{"formula": "MgBeTe2", "sg": "I-42d, tetragonal", "case": "(110) facet", "xc": "DFT-r2SCAN", "E_surf [J/m²]": 0.38}
{"formula": "YAl3C3", "sg": "Pnma, orthorhombic", "case": "(011) facet", "xc": "r²SCAN+rVV10", "E_surf [J/m²]": 1.88}